DFT results

| Compound | Space group | Case | Functional | Calculated paramagnetic-state energy gap from dynamical mean-field theory applied to the frontier bands [eV] | Long-lived local moment from DMFT on the frontier bands [μB] | Instantaneous local moment √⟨m_z²⟩ from DMFT for the frontier bands [μB] |
|---|---|---|---|---|---|---|
| LaCrO4 | I41/amd, No. 141 | kelvin: 600 | PBEsol+DMFT on the frontier bands at 600 K, paramagnetic | 2.4 | 1 | 1 |